Simulation summary

A neutral V_C center (next to 4 Zr) in ZrSiC2 (P3m1, no. 156) (32-atom cell, from the pure elements) was studied in DFT (PBE), where its defect formation energy equals 1.4 eV.